Simulation summary

Calculations on beta-silicon nitride(0001) (4.4 Å film) with PBEsol+D3(BJ) yield an EA of 4.59 eV. In experiments on Si3N4 (amorphous), the electron affinity is 2.1 eV.